First-principles data

NaAc2OsSe6 [Fm-3m]
functional: hybrid DFT (HSE06)
remark: doubtful: it includes the strain energy of another functional's geometry
ΔE_f: -0.97 eV per atom

ordered Sn₀.₃Ge₀.₄Si₀.₃ [#44], (001) in-plane biaxial strain of +1.5%
functional: SevenNet-0 (machine-learned potential)
total energy per atom referenced to zero strain: 2.161 meV per atom
average in-plane stress (tensile positive): 0.862 GPa

D022 VPt₃ [#139], ferromagnetic order
functional: PBEsol+SOC
near-Fermi-level density of states (DOS, window half-width ≈ 0.4 eV): 0.955 states/eV per atom
largest on-site spin moment: 0.482 μB
maximum magnitude of the site-projected orbital moment: 0.049 μB
measured: VPt3 (phase not stated): ordered moment = 1 μB (for V, 1.7 K, atomically ordered)

CoIn2 [P6222], at 7.5 GPa
functional: hybrid DFT (HSE06)
near-Fermi-level density of states (DOS, window half-width ≈ 0.4 eV): 0.389 states/eV per atom

Na4CdAs2 [R-3m], +2.4% biaxial strain in the (0001) plane
functional: optB88-vdW
calculated band-gap energy: 0.47 eV

Co₃Pt₂ [#164], (0001) in-plane biaxial strain of +0.75%
functional: DFT-PBEsol
remark: doubtful
magnetization M: 1.09 μ_B/atom

BaIrSiO6 [P312], +4.5% shear strain between [0001] and [11-20]
functional: DFT (LDA)
magnetization M: 0.08 μ_B/atom

C₁₃H₉BrN₂O₂S [#14]
functional: HSE06+D3
calculated band-gap energy: 2.77 eV

Sc₄TiCd₅ [#123], (110) in-plane biaxial strain of +0.5%
functional: DFT (r2SCAN)
near-Fermi-level density of states (DOS, window half-width ≈ 0.2 eV): 0.783 states/eV per atom
spin polarisation near the Fermi level: 2.66 %
largest on-site spin moment: 1.150 μB

K₃BiAs₆Se₁₂ [#147]
functional: PET-OMat-S (machine-learned potential)
ΔE_f: -0.43 eV per atom

U₂RuGa₈ [#123], +2.4% strain along [001], no Poisson relaxation
functional: hybrid DFT (HSE06)
remark: not the ground state; doubtful
magnetization M: 0.50 μ_B/atom

CaRuO₄ [#141], -3% biaxial strain in (001), no Poisson relaxation
functional: DFT (r2SCAN)
m_h* (harmonic average over directions): 2.913 m0
largest on-site spin moment: 1.067 μB
average in-plane stress (tensile positive): -6.456 GPa

InAl₃N₃Sb [#156]
functional: r²SCAN+rVV10
ΔE_f: -1.12 eV per atom

Pt₅CuAl₄ [#123]
functional: BEEF-vdW
remark: doubtful: the cell is unstable against strain in DFT
C11: 178.2 GPa
C12: 204.7 GPa
C13: 122.7 GPa
C33: 323.2 GPa
C44: 69.78 GPa

Co₂Si₃ [#164], in the Co₂Al₃ lattice
functional: GAM
calculated band-gap energy: 0.00 eV

ordered Sn₀.₅Si₀.₅O₂ [#150]
functional: hybrid DFT (HSE06)
crystal density: 3.014 g/cm³
avg. NN distance r_NN: 1.725 Å
lattice parameter along the a axis: 5.322 Å
c-axis length: 18.94 Å